Computed values

Calculations on cubic SrNi3O4 (Pm-3n, cubic) with PBEsol yield a formation enthalpy of -1.33 eV per atom.